We ran DFT (LDA) on AgMg2GaSe4 (space group #31) (biaxially strained by +1.2% in the (010) plane) and found that its average volume per atom is 25.4 Å3/atom.
We ran PET-OMat-S (machine-learned potential) on D022 TiAl3 and found that its average volume per atom is 15.8 Å3/atom.
We ran GFN1-xTB (tight binding) on Ga5As4Sb (space group I-4m2) and found that its average volume per atom is 25.1 Å3/atom.
When Sn2WMoSe8 (space group #44) is calculated with r2SCAN+rVV10, the N(E) within ~0.4 eV of E_F is 0.189 states/eV per atom.
We ran PBE+U on FeNi2TeO6 (space group #146) and found that its maximum spin magnetic moment on a single atom is 4.200 Bohr magnetons.
We ran DFT-PBE on MnFeAs (space group P-62m) (+1.5% biaxial strain in the (10-10) plane) and found that its theoretical band gap is 0.00 eV.
We ran DFT-HSE06 on Ca2Cr2O5 (space group #55) (biaxially strained by -1% in the (001) plane) (remark: not the ground state) and found that its magnetic moment per atom is 0.67 μ_B/atom.
We ran DFT-PBEsol on InGaAl2N4 (space group #25) and found that its theoretical band gap is 1.73 eV.
When Na2ZnTe2 (space group P21/c) is calculated with WC, the electron effective mass m* is 0.17 m0.
We ran HSEsol on VNbSe4 (space group #14) (↑↓↑↓ spin stacking of (001) planes) and found that its maximum spin magnetic moment on a single atom is 1.635 Bohr magnetons.
When L10 AuCu (space group #123) (biaxially strained by +2% in the (001) plane) is calculated with DFT-PBE (remark: without LO-TO splitting), the highest Γ-point phonon frequency is 181 cm-1.
We ran DFT-PBEsol on CsNaSe (space group #129) (remark: without LO-TO splitting) and found that its highest Γ-point phonon frequency is 190 cm-1.